DFT results

monoclinic In<sub>2</sub>Al<sub>3</sub>N<sub>5</sub> (space group No. 5), (100) surface, thickness t = 3.6 Å / DFT-HSE06 / electron affinity 4.09 eV
La2CoCuC (space group P4/mmm) / WC / density of states within about 0.4 eV of the Fermi level 0.632 states/eV per atom
monoclinic Ba<sub>2</sub>Ir<sub>3</sub>RhGa<sub>10</sub> (space group No. 8) / DFT-HSE06 / calculated band gap 0.00 eV
orthorhombic VSnS<sub>4</sub> (space group No. 74), (110) surface, thickness t = 7.4 Å / HSEsol / calculated band gap 0.00 eV
monoclinic NiVO<sub>4</sub> (space group No. 15), (110) surface, thickness t = 13.6 Å / PET-OMat-S (machine-learned potential) / surface energy 0.39 J/m2
monoclinic Ba<sub>2</sub>SrPt<sub>7</sub>B<sub>2</sub> (space group No. 12), neutral B-site vacancy, relative to the pure elements, supercell of 36 atoms / DFT-PBEsol / formation energy 1.38 eV
orthorhombic Cu<sub>4</sub>Zn<sub>2</sub>SiGeSe<sub>8</sub> (space group No. 38) / DFT-PBEsol / energy of mixing from Cu2ZnGeSe4 and Cu2ZnSiSe4 in the I-42m structure 1.142 meV/atom
Mn2Fe4GeGa (space group Amm2) / SevenNet-0 (machine-learned potential) / shear modulus (Hill average) 40.09 GPa / Young's modulus (Hill average) 105.1 GPa / highest zone-centre vibration of the computed cell 246.8 cm⁻¹ / Poisson's ratio (Hill average) 0.311 / longitudinal speed of sound in a polycrystal 4.215 km/s / transverse speed of sound in a polycrystal 2.206 km/s